Computed values

- trigonal calcium phosphide (P-3m1), -1% axial strain in the [11-20] direction: GW (G0W0@PBE) calculated bandgap 2.03 eV
- monoclinic MnCdS$_{2}$ (Cm): GGA-PBEsol maximum site-projected spin moment 4.089 μ_B
- rhombohedral Sr$_{2}$BN$_{2}$Br (R-3m), ε$_{biax}$ = -3% in the (0001) plane: GGA-PBEsol average volume per atom 20.5 Å3/atom
- trigonal Hg$_{3}$STe$_{2}$ (P3m1): Stillinger-Weber (force field) (remark: without LO-TO splitting) maximum zone-center phonon frequency (no LO-TO splitting) 320 cm⁻¹